First-principles data

Formula & Space group & Theory & Bulk modulus K [GPa] \\
\hline
Y2ZnAl2 & C2/m & DFT (r2SCAN) & 72 \\